Computed values

Calculations on Cu diffusion along the Σ5 (001) twist grain boundary in fcc Rh with r²SCAN (remark: this method missed its lab check; may depend on the cell's width) yield an interstitial or interstitialcy Cu defect energy, with the most stable Cu state there as zero of 1.21 eV.